Calculated properties

one-shot HSE06 on r²SCAN+rVV10 orbitals and geometries gives an m-ZrO2 (010) slab in vacuum (P21/c, 6 cation layers) (added O coverage of 2 per 27 Å² on each face, bound as peroxide) (remark: not checked against measurements; the k-mesh can miss a band edge) a depth of the bulk conduction band minimum below the mean vacuum level of the two faces of 3.63 eV. r²SCAN+rVV10 gives an m-HfO2 (-111) slab in vacuum (P21/c, 5 cation layers) (double-sided HF adsorption, 4 per side per 44 Å² cell) (remark: not checked against measurements; sensitive to the arrangement of H; the k-mesh can miss a band edge) a depth of the bulk conduction band minimum below the mean vacuum level of the two faces of 2.10 eV. one-shot HSE06 on r²SCAN+rVV10 orbitals and geometries predicts that a free-standing (011) slab of polar orthorhombic (Pca21) Hf0.5Zr0.5O2 with 4 cation layers ([001] polar axis, Hf and Zr on alternating atomic planes, coverage per 37 Å² of 1 OH⁻ (positive face) and 1 H⁺ (negative face)) (remark: not checked against measurements; sensitive to the arrangement of H; the k-mesh can miss a band edge) has an electron affinity E_vac − EC (bulk EC, surface with positive bound polarization charge) of 2.24 eV and an electron affinity (EA) based on the bulk conduction band edge, on the face with negative polarisation charge of 1.11 eV. one-shot HSE06 on r²SCAN+rVV10 orbitals and geometries gives a free-standing (100) film of 6 cation layers cut from rutile (P42/mnm) TiO2 (2×2 cell, with 1 × (O replaced by 2 F) on each face per 54 Å² cell) (remark: not checked against measurements; one-shot gaps come out too wide in this compound; the k-mesh can miss a band edge) a χ (from bulk CBM, face with higher E_vac) of 4.76 eV and an electron affinity E_vac − EC (bulk EC, lower of the two faces' vacuum levels) of 4.72 eV. r²SCAN+rVV10 gives a free-standing (100) film of 7 cation layers cut from body-centred tetragonal (P42/mnm) AlN (5.3 x 5.3 x 3.1 Å reference cell for hkl, uncovered surfaces) (remark: not checked against measurements; the k-mesh can miss a band edge) a depth of the bulk conduction band minimum below the mean vacuum level of the two faces of 1.71 eV.